DFT results

## In (Fm-3m), (110) surface, 10.1 Å film
PBE results
mean distance to the nearest neighbour: 3.231 Å
distance between the film's outermost nuclei: 7.963 Å
shortest distance between two atoms: 3.230 Å